First-principles data

When Si: the Si(001) surface with 1 B, 2 P and 1 H added, structure d113ac is calculated with PBEsol, the energy from the start is -1.85 eV.
We ran PBEsol on HfO2 in the polar orthorhombic phase after addition of 1 O, 1 Y and 2 H and removal of 1 Hf (q = +1, structure 959893) and found that its energy from the start is -0.46 eV.